Computed values

Q: What does r²SCAN+rVV10//rev-vdW-DF2 give for the decomposition of surface-bound SiH2I2 to surface-bound SiHI2 and hydrogen adatom on Mo(321) (remark: the same calculation in rev-vdW-DF2 missed its lab check; it probably has a faster way to split; only an estimate, as no saddle converged; a reactant or product has no intact minimum)?
A: The Ea,app (from the gas-phase reactant) is -1.42 eV.

Task: estimate the rev-vdW-DF2 result for N2H4(ads) → NH2NH(ads) + H(ads) on Ru(0001) at a NH precoverage of 5.9 nm⁻² (surface cell area 1.02 nm²) (remark: this method missed its lab check on clean surfaces' barriers; any barrier to entering the layer is left out).
Answer: Ea,app (from the gas-phase reactant) -0.59 eV

Task: estimate the rev-vdW-DF2 result for HCOOH(ads) → HCOO(ads) + H(ads) on Rh(111) at a CH3C precoverage of 4.0 nm⁻² (surface cell area 1.01 nm²) (remark: this method missed its lab check on clean surfaces' barriers; any barrier to entering the layer is left out).
Answer: Ea,app (from the gas-phase reactant) -0.50 eV